Formula & System & Functional & Remark & Surface segregation energy from a substitutional site in bulk Rh, solute at its most stable site on either fracture surface (negative if bound) [eV] \\
\hline
Al in the symmetric tilt Σ3(111)/[1-10] GB of fcc Rh & one segregated atom for every 0.75 nm² of boundary & r2SCAN meta-GGA & not checked against measurements; the host has moments that may be an artifact & -0.29 \\